Computed values

Within r²SCAN, PdF<sub>2</sub> [Pbca] is found to have a nearest neighbours (Pd–F) of 1.99 Å.
Nb<sub>5</sub>IrPt<sub>4</sub> [P4/mmm] was studied in r²SCAN, where its nearest neighbours (Nb–Ir) equals 2.78 Å, its nearest neighbours (Nb–Nb) equals 2.81 Å and its nearest neighbours (Pt–Pt) equals 2.81 Å.
Within r²SCAN, Ba4CaNb3O12 [Im-3m] is found to have a nearest neighbours (Nb–O) of 1.93 Å, a nearest neighbours (Ca–O) of 2.24 Å and a nearest neighbours (Ba–O) of 2.94 Å.
Li<sub>2</sub>Cu<sub>2</sub>TeO<sub>6</sub> [C2/m] was studied in r²SCAN+U, where its nearest neighbours (Te–O) equals 1.93 Å, its nearest neighbours (Cu–O) equals 1.96 Å and its nearest neighbours (Li–O) equals 2.04 Å.